Formula  Symmetry  System  Method  Remark  Result
V (110) on a LiTaO3 (10−10) (lithium niobate structure) substrate  -  -  r²SCAN+rVV10  this method failed a lab check: a work of adhesion's change between two substrates  W_sep 2.27 J/m²; work of adhesion (lesser of the work of separation and twice the metal surface energy) 2.27 J/m²; wetting angle 103 degrees
1L WSSe (Se side down) in contact with Tl (0001)  -  -  r²SCAN+rVV10 with HSE06 band edges  this method failed a lab check: a barrier's change between two contacts, against spectra  electron barrier height 0.536 eV; hole barrier height 1.39 eV
CdZnTe2 (001) [zincblende (100)]/MgO (100) heterojunction  -  -  r²SCAN+rVV10 with HSE06 band edges  -  valence band discontinuity ΔEv (positive if higher in the film) 2.25 eV; conduction band discontinuity ΔEc (positive if higher in the film) -2.91 eV
Ibam SiS2(010) on P4/nmm NdOBr(001)  -  -  r²SCAN+rVV10  -  W_sep 0.285 J/m²; shortest interfacial contact distance 3.60 Å; interface dipole Δ -0.357 eV
YTaO4 (001)/AlP (110) stack  -  -  r²SCAN+rVV10  -  W_sep 1.29 J/m²; shortest interfacial contact distance 1.83 Å; interface dipole Δ -1.28 eV
CdAs2  I4_122, No. 98  -  r²SCAN+rVV10  -  bulk modulus B0 48 GPa
MgAl2S4 on ZrS2  -  -  r²SCAN+rVV10  -  interlayer binding energy 12.9 meV/Å²; interfacial distance 3.36 Å; interface dipole Δ -0.113 eV
Zr6Ge2B  P-62m, No. 189  -  DFT (PBEsol)  -  volume 18.5 Å3/atom
Ir (001) on a Li2O (111) (antifluorite structure) substrate  -  -  r²SCAN+rVV10  this method failed a lab check: a work of adhesion's change between two substrates  W_sep 1.14 J/m²; work of adhesion (lesser of the work of separation and twice the metal surface energy) 1.14 J/m²; wetting angle 133 degrees
Li3PO4 (100)/LuNbO4 (110) stack  -  -  r²SCAN+rVV10  -  W_sep 1.06 J/m²; shortest interfacial contact distance 1.88 Å; interface dipole Δ -0.291 eV
ZnMnO2  Pmc21  partner: Pt(111)  a learned potential, on a structure that it relaxed and DFT didn't  -  MLIP work of adhesion Wad with Pt(111) (MLIP-relaxed structure, no DFT relaxation) 1.58 J/m²; wetting ratio with the platinum (111) surface predicted by a machine-learning force field on a geometry optimised by that force field and not by DFT 0.36; ML-potential excess energy per unit area of the interface with Pt(111) (relaxed with the same potential only, not with DFT) 1.83 J/m²
Nd2O2Te (103)/InP (110) stack  -  -  r²SCAN+rVV10  -  W_sep 0.713 J/m²; shortest interfacial contact distance 2.21 Å; interface dipole Δ -0.857 eV
LaGa2 (0001)/LiCl (100) stack  -  -  r²SCAN+rVV10  this method failed a lab check: work of separation  W_sep 0.389 J/m²
In2Se3-oct on WSeS  -  -  r²SCAN+rVV10  -  interlayer binding energy 15.5 meV/Å²; interfacial distance 3.40 Å; interface dipole Δ 0.127 eV
Ga (010) on a W-terminated WC (0001) (tungsten carbide structure) substrate  -  -  r²SCAN+rVV10  -  W_sep 3.21 J/m²; wetting angle 0 degrees; film–substrate separation 2.11 Å
SrTe (100)/Ta3I7 (001) stack  -  -  r²SCAN+rVV10  -  W_sep 0.192 J/m²; shortest interfacial contact distance 3.42 Å; interface dipole Δ 0.00759 eV
P63/mmc Zr3Al3C5(0001) on F-43m AlSb(111)A, fit 2  -  -  r²SCAN+rVV10 with HSE06 band edges  this method failed a lab check: a barrier's change between two metals on one substrate  electron barrier height 0.948 eV; hole barrier height 0.606 eV
IrO2 (101)/cubic CuI (110) stack  -  -  r²SCAN+rVV10  this method failed a lab check: work of separation  W_sep 0.725 J/m²
Ge (110)/Ca2SiO4 (100) heterojunction  -  -  r²SCAN+rVV10 with HSE06 band edges  -  valence band discontinuity ΔEv (positive if higher in the film) 2.80 eV; conduction band discontinuity ΔEc (positive if higher in the film) -2.46 eV
1L PtTe2 in contact with Rh (111)  -  -  r²SCAN+rVV10 with HSE06 band edges  the sheet didn't stay whole; this method failed a lab check: a barrier's change between two contacts, against spectra  electron barrier height 1.06 eV; hole barrier height -0.411 eV
hexagonal Co (10-10) deposited on MoO3 (100)  -  -  r²SCAN+rVV10 with HSE06 band edges  this method failed a lab check: a barrier's change between two metals on one substrate  electron barrier height 0.245 eV; hole barrier height 2.96 eV
rock-salt HfC  -  -  r2SCAN meta-GGA  -  net spin moment 0.00 Bohr magnetons per atom
RbCaF3 (100)/Zn2SnO4 (001) [spinel (100)] stack  -  -  r²SCAN+rVV10  -  W_sep 1.35 J/m²; shortest interfacial contact distance 2.16 Å; interface dipole Δ -1.96 eV
LaCuOS (102)/CuGaSe2 (110) heterojunction  -  -  r²SCAN+rVV10 with HSE06 band edges  -  valence band discontinuity ΔEv (positive if higher in the film) -0.00288 eV; conduction band discontinuity ΔEc (positive if higher in the film) 1.49 eV
Ta2GaC (0001)/AlN (11-20) stack, fit 3  -  -  r²SCAN+rVV10  -  shortest interfacial contact distance 2.22 Å; interface dipole Δ 1.80 eV
film of Pt on a-HfO2  -  -  r2SCAN meta-GGA  a learned potential made the glass  Φm,vac (separated metal slab) 5.38 eV; work of separation with slabs frozen at the interface geometry 1.49 J/m²
KI (100)/BeSe (110) heterojunction  -  -  r²SCAN+rVV10 with HSE06 band edges  -  valence band discontinuity ΔEv (positive if higher in the film) -0.509 eV; conduction band discontinuity ΔEc (positive if higher in the film) 0.866 eV
NiAl (110)/BeS (110) stack  -  -  r²SCAN+rVV10  -  shortest interfacial contact distance 2.30 Å; interface dipole Δ 0.361 eV
YNaC3  Pmmn, No. 59  -  r2SCAN meta-GGA  -  volume 16.4 Å3/atom
Gd/GaP (001) metal-semiconductor junction  -  -  r2SCAN meta-GGA  -  interface energy -2.84 J/m²
Ce (001) on a ZrO2-terminated BaZrO3 (001) (cubic perovskite structure) substrate  -  -  r²SCAN+rVV10  -  film–substrate separation 2.09 Å
Ta4CuNa3O12  R3, No. 146  -  r2SCAN meta-GGA  -  bulk modulus B0 165 GPa